Calculated properties

## Sn5MgO6 (P4mm), under biaxial strain of +1.6% in the (001) plane
r2SCAN+D3(BJ) results
volume: 18 A^3/atom

## Eu2SrAs4 (Fdd2)
PBE+U results
lattice parameter along the a axis: 14.80 Å
cell length b: 17.92 Å
c: 6.010 Å